| formula | space group | theory | result |
|---|---|---|---|
| Cs2SnI2Br4 | I4/mmm | r2SCAN with spin–orbit coupling | valence spin splitting 0.00 meV; valence spin splitting coefficient α 0.00 eV Å; conduction spin splitting 0.00 meV; conduction spin splitting coefficient α 0.00 eV Å |
| Tl3Mg2PaSe6 | C2/m | r2SCAN with spin–orbit coupling | valence spin splitting 0.00 meV; valence spin splitting coefficient α 0.00 eV Å; conduction spin splitting 0.00 meV; conduction spin splitting coefficient α 0.00 eV Å |
| Li3IBr2 | Cc | r2SCAN with spin–orbit coupling | valence spin splitting 0.00 meV; conduction spin splitting 0.00 meV |
| Ba2B5O9(OH) | P21/c | r2SCAN with spin–orbit coupling | valence spin splitting 0.00 meV; valence spin splitting coefficient α 0.00 eV Å; conduction spin splitting 0.00 meV; conduction spin splitting coefficient α 0.00 eV Å |
| Na2NiSe2 | Cmc21 | r2SCAN with spin–orbit coupling | valence spin splitting 0.00 meV; conduction spin splitting 2 meV |
| Ag3InZrTe4 | P-43m | r2SCAN with spin–orbit coupling | valence spin splitting 19 meV; conduction spin splitting 23 meV; conduction spin splitting coefficient α 0.29 eV Å |
| Ba2Ga2O5 | Imma | r2SCAN with spin–orbit coupling | valence spin splitting 0.00 meV; valence spin splitting coefficient α 0.00 eV Å; conduction spin splitting 0.00 meV; conduction spin splitting coefficient α 0.00 eV Å |
| CsNaTeCl6 | P312 | r2SCAN with spin–orbit coupling | valence spin splitting 0.00 meV; conduction spin splitting 180 meV |
| SnSeS | Pmn21 | r2SCAN with spin–orbit coupling | valence spin splitting 0.00 meV; valence spin splitting coefficient α 0.12 eV Å; conduction spin splitting 14 meV; conduction spin splitting coefficient α 0.40 eV Å |
| K3Pb2NbS6 | C2/m | r2SCAN with spin–orbit coupling | valence spin splitting 0.00 meV; valence spin splitting coefficient α 0.00 eV Å; conduction spin splitting 0.00 meV; conduction spin splitting coefficient α 0.00 eV Å |
| BaLuSi4N7 | P63mc | r2SCAN with spin–orbit coupling | valence spin splitting 0.00 meV; conduction spin splitting 0.00 meV; conduction spin splitting coefficient α 0.05 eV Å |
| C11H11N3O2 | P-1 | r2SCAN with spin–orbit coupling | valence spin splitting 0.00 meV; valence spin splitting coefficient α 0.00 eV Å; conduction spin splitting 0.00 meV; conduction spin splitting coefficient α 0.00 eV Å |